Calculated properties

crystal, symmetry, method, formation energy per atom [eV/atom]
orthorhombic barium hexafluorotitanate, "Cmme, orthorhombic", r²SCAN+D3(BJ), -3.86
Mg3Pd4Zn2, P-3m1, r²SCAN+SOC, -0.59